| compound | space group | system | theory | remark | result | measured |
|---|---|---|---|---|---|---|
| Ir4Mn | I4/m, #87 | - | hybrid DFT (HSE06) | not the ground state | atomic volume 14.1 A^3/atom | - |
| LaZrNi2Ge2 | P-3m1 | (11-20) surface, 4.2 Å film | DFT-PBEsol | - | DOS within ~0.2 eV of E_F 1.028 states/eV per atom | - |
| AgHfZn | - | (100) slab, thickness t ≈ 8 Å (ordered-cell indices), Au substitution at the outermost Ag sites | hybrid DFT (HSE06) | - | calculated E_gap 0.00 eV | - |
| Au8Cu2Mn | - | (110) slab, thickness: approx. 8 Å, indexing: ordered cell | hybrid DFT (HSE06) | - | calculated E_gap 0.00 eV | - |
| AsNTi2 | R3m, #160 | neutral vacant arsenic site (VAs), 28-atom supercell, elemental reference states | DFT-PBEsol | - | E_form 2.26 eV | - |
| ZrGe2Si3N8 | Imm2 | C substituting for N (next to 1 Ge and 3 Si), 1 in 16 | DFT (r2SCAN) | - | net μ_spin per cell 0.999 μB; max. atomic spin moment m_s 0.294 μB | - |
| Ca2MgCu3Sn4 | C222 | Ni substituting for Cu (8-fold site), 1 in 9 | DFT (r2SCAN) | doubtful: it includes the strain energy of another functional's geometry | ΔE_sub 0.04 eV | - |
| B2W | R-3m, #166 | titanium replacing tungsten (TiW), 7.14% Ti doping | OFR2 | - | DOS within ~0.4 eV of E_F 0.281 states/eV per atom | - |
| tetragonal AgInSe2 | - | phosphorus replacing indium (PIn), 1 in every 10 substituted | v2-sregTM | - | calculated widest band gap in the vicinity of the Fermi level 0.425 eV; calculated energy gap between occupied and unoccupied states 0.425 eV | undoped AgInSe2 (chalcopyrite, I-42d): band gap = 1.24 eV (direct) |
| Hg2SiTe4 | I-42m, #121 | (101) surface plane, film thickness 16.7 Å | HISS | - | calculated minimum direct energy gap 2.070 eV | - |
| Al3B2InLa2Ru4 | I4mm, #107 | - | DFT-PBEsol | - | DOS within ~0.4 eV of E_F 0.408 states/eV per atom; alloy formation enthalpy from the P4/mmm parent compounds LaRu2Al2B and LaRu2In2B -1.929 meV atom⁻¹ | - |
| AgBiPd6 | P4/mmm, #123 | neutral antisite silver on the bismuth sublattice (AgBi), 32-atom supercell, elemental reference states | DFT (r2SCAN) | - | E_form 1.14 eV | - |
| Fe2Mn3Si3 | P63/mcm, #193 | cadmium replacing manganese (CdMn), 1 in every 12 substituted | DFT (r2SCAN) | - | DOS within ~0.4 eV of E_F 0.510 states/eV per atom; spin polarization P close to the Fermi level -37.58 %; net μ_spin per cell 43.56 μB; max. atomic spin moment m_s 3.269 μB | - |
| CdSn3Te4 | P4/mmm, #123 | - | DFT (r2SCAN) | - | lattice constant a 4.456 Å; length of lattice vector c 12.56 Å | - |
| CN7Nb3Ti5 | Cm, #8 | tungsten replacing niobium (WNb) (site 2 of 2), 1 in every 6 substituted | r2SCAN+SOC | doubtful: it includes the strain energy of another functional's geometry | ΔE_sub 2.04 eV | - |
| Al3N5Sc2 | Imm2, #44 | phosphorus replacing nitrogen (PN) (next to 4 Al), 1 in every 25 substituted | hybrid DFT (HSE06) | - | calculated widest band gap in the vicinity of the Fermi level 2.966 eV; calculated energy gap between occupied and unoccupied states 2.966 eV | - |